Simulation summary

In experiments on HfO2 (phase not stated), the smallest direct gap is 5.9 eV. t-HfO2 was studied in GW (G0W0@PBEsol), where its calculated minimum direct band gap equals 6.317 eV.
Within GGA-PBEsol, ScAl3C3 (space group P-6m2) is found to have a lowest optical phonon frequency at Γ (imaginary shown as negative) of 108.4 cm^-1.
rock salt LuS was studied in SevenNet-l3i5 (machine-learned potential), where its incompressibility equals 99 GPa.
Pt2LiAg3H4 (space group C2) was studied in GGA-PBE (remark: doubtful: it includes the strain energy of another functional's geometry), where its formation energy equals -0.02 eV/atom.
VO (space group Pm-3m) was studied in GGA-PBEsol, where its density of states N(E) averaged over approximately E_F ± 0.2 eV equals 0.591 states/eV per atom, its polycrystalline shear modulus in the Voigt-Reuss-Hill approximation equals 164.9 GPa, its VRH Young's modulus equals 414.4 GPa, its C11 equals 623.4 GPa, its C12 equals 113.8 GPa and its C44 equals 122.3 GPa.
KV2F7 (space group Cmmm) was studied in PBE+U, where its formation energy equals -3.21 eV/atom.
Within PET-OMat-S (machine-learned potential), KEuAg2As2 (space group P-3m1) is found to have a V/N of 26.2 A^3/atom.
Ga2PSb (space group R-3m) was studied in GGA-PBE, where its density of states N(E) averaged over approximately E_F ± 0.2 eV equals 0.444 states/eV per atom and its average Fermi velocity equals 9.122 10⁵ m/s.